First-principles data

With r²SCAN+rVV10, we obtain for a gold-for-gallium substitution (AuGa) in zincblende GaN (site fraction 1/16) a M_tot per cell of 2 μB and a largest atomic spin magnetic moment of 0.461 μB.

Calculations on a neutral carbon interstitial (Cᵢ) in intermetallic MgPt₂Ga [P6₃/mmc] (supercell size: 32 atoms, reference: pure elements) with DFT (PBEsol) yield an energy of formation of 2.55 eV.

With PET-OMAD-S (machine-learned potential), we obtain for an intermetallic Ca₅Pd₄Ag(110) slab [P4/mmm] (7.4 Å thick film) a surface energy σ of 0.74 J/m2.

Calculations on a NaCl-type NpN(001) slab (9.6 Å thick film) with HISS (remark: doubtful: the cells may be in different spin or electronic states, so their differences needn't come from the stated change) yield a largest atomic spin magnetic moment of 3.146 μB.

With DFT (PBEsol), we obtain for a neutral Nb-on-Al antisite (next to 6 Al and 8 Ru) in Nb2Ru7Al5 [P2/m] (28-atom cell) (remark: doubtful: the average over energy may be far from the value at the Fermi level itself, and can even change the other way) a DOS within ~0.4 eV of E_F of 0.433 states/eV per atom.

With r2SCAN meta-GGA, we obtain for an intermetallic VMo₂(001) slab [I4/mmm] (4.6 Å thick film) a mean distance to the closest neighbouring atom of 2.583 Å, a film thickness (nucleus to nucleus) of 2.750 Å and a shortest interatomic distance d_min of 2.583 Å.

With HISS, we obtain for a (112̄0) slab of cesium scandium sulfide CsScS₂ [P6₃/mmc] (5.7 Å thick film) a theoretical E_g of 3.06 eV.

Calculations on neutral tungsten on the molybdenum site (WMo) in WMoSiGe₃ [Amm2] (36-atom supercell) with r2SCAN meta-GGA yield a DOS within ~0.4 eV of E_F of 0.180 states/eV per atom.